Computed values

With HSE06-D3(BJ)//r²SCAN+rVV10, we obtain for the ligand transfer F* + GeCl4 → Cl* + GeFCl3, which hands Cl to a top Si atom (originally bonded to 3 O and 1 F) on crystalline SiO2 in the α-cristobalite form, (101) face, with 4.9 F atoms/nm² (surface area of 1.63 nm² per cell) (remark: not checked against measurements) an adsorption energy before reaction (negative if bound) of -0.43 eV, a reaction energy (from the separated reactants to the separated products) of 0.59 eV, a reaction energy (from the separated reactants to the adsorbed products, before desorption) of 0.27 eV and a desorption energy of the gaseous product of 0.32 eV.
With LC-ωPBE-D3(BJ)/SMD//B3LYP-D4, we obtain for the aqueous cleavage of the Si-O bond of SiH2(SiH3)-OH (a cluster model of silicon) by HF (3 further explicit waters, etchant at 1 mol/L, associative path) (remark: this method missed its lab check) a Gibbs energy of the reactant complex relative to the separated reactants (25 °C) of 20.1 kJ/mol, a Gibbs energy of the first intermediate relative to the separated reactants (adduct, 25 °C) of 56.9 kJ/mol, a Gibbs energy of the second intermediate relative to the separated reactants (adduct, 25 °C) of 11.6 kJ/mol and a Gibbs energy of the product complex relative to the separated reactants (25 °C) of 12.7 kJ/mol.